We ran r²SCAN on a neutral vanadium antisite on the Pt site (12-fold site) in hexagonal V₂FePt₆ (space group P6̄2m) (27-atom cell) (remark: not the ground state; doubtful) and found that its near-Fermi-level density of states (DOS, window half-width ≈ 0.4 eV) is 0.754 states/eV per atom, its spin polarization near E_F is -11.43 %, its M_tot per cell is 5.299 μ_B and its highest spin magnetic moment among all atomic sites is 3.193 μ_B. When perovskite CaIrO₃ (001) (10.5 Å film) is calculated with HSE (remark: doubtful: it includes the strain energy of another functional's geometry), the surface energy is 1.61 J m-2. When In2AlGa5Sb2As6 (space group Fmm2) is calculated with HSE, the Ga–neighbour distance averaged over the 4 closest atoms is 2.534 Å. When tetragonal ordered Sn₀.₅Ge₀.₂₅Si₀.₂₅ (space group I4̄2d) is calculated with r2SCAN+rVV10+SOC, the atomic volume is 27.6 Å³ per atom. We ran HSE on the Arᵢ× defect in rhombohedral BaHf₄S₈ (space group R3̄m) (26-atom cell, from the pure elements) (remark: doubtful: it includes the strain energy of another functional's geometry) and found that its ΔE_f is 0.60 eV. When tetragonal Y₅Zn (110) (space group P4/mmm) (5.0 Å film) is calculated with GGA-PBEsol, the surface energy is 1.05 J m-2. When tetragonal ordered Al₀.₇₅Ga₀.₂₅P₀.₅As₀.₅ (space group I4/mmm) is calculated with vdW-DF3-opt2, the calculated E_gap is 0.00 eV. When the (11-20) surface of ZrNbRuC (space group P-6m2) (4.7 Å film) is calculated with HSE, the work function is 3.42 eV. We ran HSE on the Hg_Cd defect (site 3 of 4) in monoclinic ordered Cd₀.₅Zn₀.₅Te (space group Cm) (25% Hg) and found that its calculated largest gap near E_F is 1.460 eV and its calculated occupied-unoccupied gap is 1.460 eV. We ran r2SCAN+rVV10 on a sheet of NpO2F2 (space group R-3m) (2 layers) and found that its net magnetic moment μ is 0.20 μB/atom. We ran r²SCAN on SrCaZn2Si2 (space group P-3m1) and found that its near-Fermi-level density of states (DOS, window half-width ≈ 0.4 eV) is 0.222 states/eV per atom. We ran r²SCAN on the Cd_Na defect in tetragonal ordered Cs₀.₅Rb₀.₅NaS (space group P4mm) (1 in 8) and found that its ΔE_sub is 2.23 eV. We ran HISS on a (11-20) film of PbTe (about 11 Å thick, with Hg for the outermost Pb) and found that its electron affinity χ is 4.52 eV. When monoclinic Hf₂Ni₃Cu₄ (001) (space group C2/m) (6.0 Å film) is calculated with GGA-PBEsol, the work function is 4.87 eV. We ran mBEEF on the (110) surface of Y2CuGa (space group P4/mmm) (12.1 Å film) (remark: doubtful: it includes the strain energy of another functional's geometry) and found that its surface energy is 1.07 J m-2. We ran GGA-PBEsol on the (001) surface of V2Ni13 (space group P-1) (12.3 Å film) and found that its work function is 4.77 eV.